Simulation summary

VTi₂SiC₄ (P3m1) (in the unit cell of TaTi₂SiC₄) was studied in PBEsol (remark: without LO-TO splitting), where its highest zone-center phonon equals 715 cm⁻¹. Y₃AlN₄ (R3m) was studied in MACE-MPA-0 (machine-learned potential) (remark: without LO-TO splitting), where its highest zone-center phonon equals 672 cm⁻¹. ordered Sn₂.₅Si₀.₅C (R3m) was studied in PET-OMat-S (machine-learned potential) (remark: without LO-TO splitting), where its highest zone-center phonon equals 560 cm⁻¹. Within MACE-MPA-0 (machine-learned potential), TiNiGe (Pnma) (-2% axial strain in the [010] direction) (remark: without LO-TO splitting) is found to have a highest zone-center phonon of 287 cm⁻¹. MoPt (Pmma) (-1% axial strain in the [001] direction) was studied in PET-MAD-S 1.6 (machine-learned potential) (remark: without LO-TO splitting), where its highest zone-center phonon equals 223 cm⁻¹. CdIn₄Sb₄S (R3m) was studied in r²SCAN (remark: without LO-TO splitting), where its highest zone-center phonon equals 293 cm⁻¹. Within PET-MAD-S 1.6 (machine-learned potential), ordered In₀.₄Al₀.₆P₀.₂As₀.₈ (I4̄m2) (remark: without LO-TO splitting) is found to have a highest zone-center phonon of 421 cm⁻¹. Pb₅SnTe₆ (P3̄m1) was studied in r²SCAN (remark: without LO-TO splitting), where its highest zone-center phonon equals 126 cm⁻¹. ordered Al₀.₅Ga₀.₅NbSb (P4̄m2) was studied in PET-OMat-S (machine-learned potential) (remark: without LO-TO splitting), where its highest zone-center phonon equals 284 cm⁻¹. Within PBEsol, CaMgAsO4F (C2/c) (at 8 GPa) (remark: without LO-TO splitting) is found to have a highest zone-center phonon of 876 cm⁻¹. Within EAM (force field), B11 TiAg (P4/nmm) (+0.8% axial strain in the [110] direction) (remark: without LO-TO splitting) is found to have a highest zone-center phonon of 258 cm⁻¹. MgZrZn (P4/nmm) (+3.6% equibiaxial strain in (001), other strain components zero) was studied in HSE12s (remark: without LO-TO splitting), where its highest zone-center phonon equals 200 cm⁻¹.